Calculated properties

Calculations on SrSnP (space group P4/nmm) with DFT-PBEsol yield a lattice constant a of 4.322 Å, a lattice constant c of 8.896 Å, a density of 4.742 g/cm³, a mean distance to the nearest neighbour of 2.646 Å and a shortest distance between two atoms of 2.460 Å. Experimentally, it has a = 4.345, c = 8.942 Å (NbCrN type).
Calculations on MgY2NiCu (space group Cmmm) with DFT-PBE yield a density of states within about 0.4 eV of the Fermi level of 0.809 states/eV per atom.
Calculations on a (11-20)-oriented In2Ga2PAs3 surface (space group R3m) (8.2 Å film) with DFT-r2SCAN yield an ionization potential of 5.3 eV.
With PET-OMat-S (machine-learned potential), we obtain for a neutral Zr vacancy (VZr) (site 2 of 2) in Zr3Ta2C5 (space group C2/m) (30-atom cell, from the pure elements) a formation energy of 6.2 eV.
With SevenNet-0+D3(BJ) (machine-learned potential), we obtain for Te-site P (PTe) in ZrSiTe (zirconium silicon telluride) (space group P4/nmm) (1 in 16) a substitution energy of 0.2 eV.
Calculations on a (010)-oriented MgCd2HgSe4 surface (space group Cm) (6.4 Å film) with HSE06@PBE yield an ionization potential of 6.2 eV.
With DFT (LDA), we obtain for O substituting for N (site 2 of 3) in Ti7CN6 (space group R-3m) (16.7% O) a density of states within about 0.4 eV of the Fermi level of 0.410 states/eV per atom.
With DFT-PBE, we obtain for Bi substituting for Ge (site 3 of 3) in Ge3Si3N8 (space group Pm) (1 in 6) a lattice constant a of 8.004 Å, a lattice constant b of 3.058 Å, a lattice constant c of 8.218 Å, a mean distance from the doped site to its 4 nearest neighbours of 2.121 Å and a change in volume per atom of 4.242 %.
With MACE-MPA-0 (machine-learned potential), we obtain for ordered CdTe0.75Se0.25 (space group P-43m) a volume of 35 Å³ per atom.
Calculations on a (100)-oriented CaCoNiP2 surface (space group I-4m2) (3.8 Å film) with DFT-PBEsol yield a net magnetic moment of 0.0 μB per atom.
Calculations on a (010)-oriented ordered Mo0.75W0.25Si2 surface (space group Immm) (3.9 Å film) with DFT-PBEsol yield a surface energy of 2.6 J/m².
With SevenNet-0 (machine-learned potential), we obtain for the (010) face of sinoite (disilicon dinitride oxide) (8.3 Å film) a surface energy of 2.1 J/m².
With DFT-PBE, we obtain for Sb2STe2 (space group P21/m) a transverse speed of sound in a polycrystal of 1.194 km/s and an elastic Debye temperature of 122.7 K.
Calculations on ScInAlN3 (space group P3m1) with DFT-PBEsol yield a lattice constant a of 3.122 Å and a lattice constant c of 7.612 Å.
With DFT-HSE06, we obtain for a (11-20)-oriented BAlP2 surface (space group R3m) (7.0 Å film) an ionization potential of 5.8 eV.
Calculations on a two-dimensional structure of NbWS2Se2 (space group Cm) (1 layer) with PBE+D3(BJ) yield a cleavage energy of 0.6 J/m².